{"compound": "AgGaCr2O8", "space_group": "P-3", "method": "r2SCAN", "electrons per atom (filled shells, Ag 4d)": 9.9, "band centre from the valence band top (filled shells, Ag 4d) [eV]": -0.94, "electrons per atom (filled shells, Ga 4s)": 0.4, "band centre from the valence band top (filled shells, Ga 4s) [eV]": -7.34, "electrons per atom (filled shells, Ga 4p)": 0.7, "band centre from the valence band top (filled shells, Ga 4p) [eV]": -5.30}
{"compound": "KHg2PdBr8", "space_group": "P-1", "method": "r²SCAN+rVV10", "energy above hull [meV/atom]": 47, "cohesive energy [eV/atom]": 2.25, "density [g/cm³]": 5.51, "formation energy with spin-orbit coupling [eV/atom]": -0.687}